Q: What does ωB97M-V/SMD//B3LYP-D4 with no outer waters give for aqueous-phase [Ce(C2H3O2)2(H2O)6]2+ (bicapped square antiprismatic, singlet, ligand bound by 4 carboxyl O; ligand, in any protonation state: acetate)?
A: The intrinsic atomic orbital charge on Ce is 1.40 e, the mean intrinsic atomic orbital charge per acetate ligand is -0.35 e, the mean intrinsic atomic orbital charge per water ligand is 0.22 e and the intrinsic atomic orbital charge on the most positive H is 0.437 e.